Computed values

| Formula | Functional | Remark | Γ$_{hop}$ per path in the easiest direction at 25 °C [s⁻¹] | Γ$_{hop}$ per path in the easiest direction at 100 °C [s⁻¹] | Γ$_{hop}$ per path in the easiest direction at 250 °C [s⁻¹] | Γ$_{hop}$ per path in the easiest direction at 400 °C [s⁻¹] |
|---|---|---|---|---|---|---|
| a single Cu adatom on Si(100)-(2×1), with one Cl on each dimer atom | transition-state theory on r2SCAN+rVV10 | this method missed its lab check on barriers; the adatom is metastable, as it's lower once it enters or rearranges the surface; may depend on the cell and k-mesh | 4.8e+08 | 3.1e+09 | 2.6e+10 | 8.3e+10 |
| one adsorbed Si atom on an Ru(0001) substrate | transition-state theory on r2SCAN+rVV10 | this method missed its lab check on barriers | 2.5e+06 | 4.7e+07 | 1.3e+09 | 8.6e+09 |
| lone Cu adatom on an Mo-doped Cu(100) surface (1/4 of top-layer sites substituted) | transition-state theory on RPBE with PBEsol's prefactor | not checked against measurements; the added element's arrangement is assumed | 300000 | 8e+06 | 3.4e+08 | 2.7e+09 |
| adsorbed Ru monomer on compressively strained Ta(110) (3%, biaxial) | transition-state theory on RPBE with r2SCAN+rVV10's prefactor | not checked against measurements | 70 | 8600 | 2.1e+06 | 4.3e+07 |